Within HSE06, a (11-20) slab of Ag4CuIn3 (space group P3m1, #156) (6.1 Å thin film) is found to have a theoretical band gap of 0.0 eV.
Within r2SCAN, S_{B} in Ti4BN2 (space group Cmcm, #63) (sublattice concentration 1/6) is found to have a lattice parameter along the a axis of 3.064 angstrom, a cell length b of 9.899 angstrom, a lattice constant c of 10.23 angstrom, an average bond length at the dopant site (6 nearest neighbors) of 2.404 angstrom and a change in average atomic volume of 0.949 %.
TaNbCo2P2 (space group Pmn21, #31) was studied in PBEsol, where its density of states within about 0.4 eV of the Fermi energy equals 0.689 states/eV per atom and its mixing energy relative to TaCoP and NbCoP in the Pnma structure equals -1.598 meV/atom.
A (0001) slab of Au2Sn3 (space group P63/mmc, #194) (19.7 Å thin film) was studied in r2SCAN, where its mean nearest-neighbor separation equals 2.831 angstrom, its film thickness measured between the outermost atomic centers equals 18.15 angstrom and its smallest interatomic separation equals 2.763 angstrom.
La2IrAg (space group R-3m, #166) was studied in r2SCAN, where its heat of formation equals -0.6 eV per atom.
Within r2SCAN, In3NP2 (space group Cmc21, #36) is found to have a lattice parameter along the a axis of 3.941 angstrom, a cell length b of 20.54 angstrom, a lattice constant c of 6.493 angstrom, a volumetric mass density of 5.313 g/cm³, a mean nearest-neighbor separation of 2.306 angstrom and a smallest interatomic separation of 2.175 angstrom.
Within r2SCAN+D3(BJ), a (010) slab of CaAg2ZnF8 (space group C2/m, #12) (3.4 Å thin film) is found to have a theoretical band gap of 0.0 eV.
A sheet of Li2RuBr6 (space group P-31m) (1 layer) was studied in r2SCAN+D3(BJ)-ATM, where its heat of formation equals -1.1 eV per atom.
The (001) surface of Mg2NF (space group I41/amd) (5.0 Å film) was studied in HSE12s, where its theoretical band gap equals 2.5 eV.
Within PET-MAD-S 1.6 (machine-learned potential), Ga_{Sn}^0 (4-fold site) in Sr2Cu4GaSn3 (space group P-4m2, #115) (vs. pure elements, 30 atoms/cell) is found to have a defect formation energy of 0.1 eV.
A (001) slab of LiVSi2O6 (space group C2/c, #15) (7.4 Å thin film) was studied in r2SCAN, where its magnetic moment equals 0.2 μB per atom.
Within PBEsol, the (10-10) surface of Ti5In (space group P-62m) (8.7 Å film) is found to have a γ_surf of 2.3 J/m².
MgCdTi2N4 (space group Pc) was studied in SCAN (remark: doubtful: it includes the strain energy of another functional's geometry), where its mixing energy relative to CdTiN2 and MgTiN2 in the Pna21 structure equals 23.38 meV/atom.
Within r2SCAN, Ga substituting for Si (site 2 of 5) in SnSi5 (space group Cmc21) (1 in 30) is found to have a lattice parameter along the a axis of 3.907 angstrom, a cell length b of 11.21 angstrom, a lattice constant c of 13.01 angstrom, an average bond length at the dopant site (4 nearest neighbors) of 2.430 angstrom and a change in average atomic volume of 0.098 %.
Ga3AlN4 (space group R3m, #160) was studied in HSE06, where its theoretical largest Eg near the Fermi energy equals 3.441 eV and its theoretical energy of the lowest unoccupied state relative to the highest occupied state equals 3.441 eV. Measurements on Al0.25Ga0.75N (alloy, amorphous) find an optical gap of 4.1 eV (film, from transmission cutoff near 300 nm, UV-visible transmission).
BaNiGe3 (space group Fmm2, #42) was studied in MACE-MPA-0 (machine-learned potential), where its volume equals 21 Å³/atom.